Task: estimate the r2SCAN result for Ba2Pd6GaAl (space group R-3m).
Answer: quadrupole coupling size (Ga) 52.9 MHz, highest NQR line (Ga) 26.5 MHz, field gradient Vzz (Al) 4.31 ×10²¹ V/m², field gradient's asymmetry (Al) 0.00, quadrupole coupling size (Al) 15.3 MHz and highest NQR line (Al) 4.58 MHz

Q: What does r²SCAN+rVV10 give for trigonal CsRb$_2$Cl$_3$ (space group P$\bar{3}$m1, trigonal)?
A: The quadrupole coupling size (Rb) is 2.34 MHz and the highest NQR line (Rb) is 1.17 MHz.

Task: estimate the r2SCAN result for cubic Bi$_3$In$_5$O$_{12}$ (space group Ia$\bar{3}$d, cubic).
Answer: quadrupole coupling size (O) 2.26 MHz and highest NQR line (O) 0.653 MHz

Task: estimate the r²SCAN+rVV10 result for monoclinic MnIn$_2$SbSe$_6$ (space group C2/c, monoclinic).
Answer: quadrupole coupling size (In) 118 MHz, highest NQR line (In) 19.6 MHz, field gradient Vzz (Sb) 1.26 ×10²¹ V/m², field gradient's asymmetry (Sb) 0.32, quadrupole coupling size (Sb) 16.6 MHz and highest NQR line (Sb) 4.87 MHz